| Compound | Space group | Case | measured | Theory | Remark | Magnetization M [μB per atom] |
|---|---|---|---|---|---|---|
| CaMnPH | P63mc | - | - | PBEsol+SOC | not the ground state | 0.90 |
| MnIn | P4/mmm | - | - | TPSS | - | 1.59 |
| Sr2Cr2O5 | Pmmm | - | - | PBEsol | - | 0.53 |
| FeZn6 | Fm-3m | +1% biaxial strain in the (111) plane | - | EV93 | - | 0.18 |
| MgCoIrSn | F-43m | - | - | optB86b-vdW+SOC | - | 0.09 |
| CrCoPt2 | P4/mmm | (001) plane strained biaxially by +1.5% | - | HSE12s | doubtful: it relaxed to a cell whose proportions differ from the given one's by over 8% | 1.57 |
| FeIr4In3 | P4/mmm | +2.4% biaxial strain parallel to (001), zero out-of-plane strain | - | LDA | - | 0.52 |
| Co | P4132 | (001) plane strained biaxially by -1.2% | unstrained Co (P63/mmc): saturation moment per atom 1.72 μB (extrapolated to 0 K) | HSE06 | - | 1.89 |
| B19 TiAu | Pmma | -1.5% uniaxial strain along [010] | - | TASK | - | 0.76 |
| TiTaO4 | I-4m2 | +1.6% biaxial strain in the (001) plane, other dimensions held | - | r²SCAN | - | 0.14 |
| CrTlOCl4 | C2 | using the MoTlOCl4 cell parameters | - | rev-vdW-DF2 | - | 0.14 |
| Mn2FeGa3 | P4/mmm | on the lattice of Mn2FeAl3 | - | PBEsol | - | 0.00 |